Simulation summary

According to vdW-DF-cx, Ruddlesden–Popper Cs2SnI2Cl2 (space group I4/mmm) has a density of 4.05 g/cm³ and an energy above competing phases of -7 meV/atom. According to r²SCAN+rVV10, IrTeI (space group Pmmn, no. 59) has a density of 8.66 g/cm³, an energy above competing phases of 35 meV/atom, a cohesive energy of 4.07 eV/atom and a states at Fermi level of 0.13 per eV per atom. At the r²SCAN level, ordered Ga1.5Al0.5O3 (space group Cm, no. 8) shows a density of 5.41 g/cm³, an energy above competing phases of 7 meV/atom and a cohesive energy of 5.27 eV/atom. According to r²SCAN, LiMgIrH6 (lithium magnesium iridium hydride) (space group F-43m, no. 216) has a density of 5.29 g/cm³, an energy above competing phases of -34 meV/atom and a cohesive energy of 3.20 eV/atom. According to r²SCAN, LaMgPt (space group P-62m) has a density of 8.43 g/cm³, an energy above competing phases of -33 meV/atom, a cohesive energy of 4.73 eV/atom and a states at Fermi level of 0.79 per eV per atom. According to r²SCAN, alpha-Cu2BaS2 has a density of 5.67 g/cm³, an energy above competing phases of 3 meV/atom and a cohesive energy of 4.27 eV/atom. According to r²SCAN, Mg2Zr3As5 (space group C2/m) has a density of 5.61 g/cm³, an energy above competing phases of 33 meV/atom, a cohesive energy of 4.53 eV/atom and a states at Fermi level of 0.24 per eV per atom. According to r²SCAN, SmNiGe (samarium nickel germanide) (space group Pnma, no. 62) has a density of 8.45 g/cm³ and a states at Fermi level of 0.718 per eV per atom.